At the r²SCAN+rVV10 level, the Mn_i defect in hexagonal CdSe shows a distance from the Mn atom to its nearest neighbour, Se (charge +2) of 2.59 Å and a distance from the Mn atom to its nearest neighbour, Se (charge +1) of 2.51 Å.